First-principles data

formula & space group & system & functional & remark & result \\
\hline
Cu$_{2}$CaO$_{2}$ & I4$_{1}$/amd & - & r²SCAN & - & net magnetic moment μ 0.00 Bohr magnetons per atom \\
ilmenite SnZnO$_{3}$ & - & - & HSE06 & - & n-type Fermi surface complexity factor N$_{v}$*K* from HSE06 1; smallest principal electron effective mass (HSE06) 0.24 m₀; HSE06 electron effective mass along the heaviest direction 0.26 m₀; assured electron complexity factor (HSE06) 1; assured electron density-of-states effective mass (HSE06) 0.24 m₀; smallest HSE06 direct gap between the first and second conduction bands near the band edge (up to 5 eV) 4.15 eV \\
Sn$_{15}$ZrO$_{32}$ & Fmmm & - & B3LYP & - & average volume per atom 12.4 Å³/atom \\
AlZn$_{3}$Ba$_{4}$(100) & Pmm2 & - & r²SCAN & - & r²SCAN adsorption energy E$_{ads}$ of molecularly adsorbed NH$_{3}$ -0.62 eV \\
stannite SnCdAg$_{2}$S$_{4}$ & - & - & r²SCAN & - & average volume per atom 24.6 Å³/atom \\
MgKBO$_{3}$(110) & P2$_{1}$3 & - & r²SCAN & - & E$_{vac}$ − E$_{VBM}$ 4.36 eV \\
Cu2CeGe2 & I4/mmm & - & r²SCAN & the magnetic order is undecided & net magnetic moment μ 0.00 Bohr magnetons per atom \\
Sc$_{2}$PbI$_{2}$(0001) & R$\bar{3}$m & - & r²SCAN+rVV10 & - & surface energy 0.12 J m⁻² \\
Hg$_{4}$NaCs$_{7}$Ge$_{4}$Te$_{16}$ & C2 & - & HSEsol & - & ΔH$_{f}$ -0.61 eV per atom \\
ZrCo3B2 & P6/mmm & (10-11) surface, slab: large & RPBE & - & H adsorption energy (RPBE) -0.672 eV \\
AlTa$_{3}$ & Cmcm & - & r²SCAN & - & calculated density 13.67 g/cc; ΔE vs. competing phases 37 meV/atom; E$_{coh}$ 7.01 eV per atom; N(E$_{F}$) 0.40 per eV per atom \\
Al$_{5}$Ca$_{3}$NaSiO$_{13}$ & P1 & - & r²SCAN & - & ΔH$_{f}$ -3.18 eV per atom \\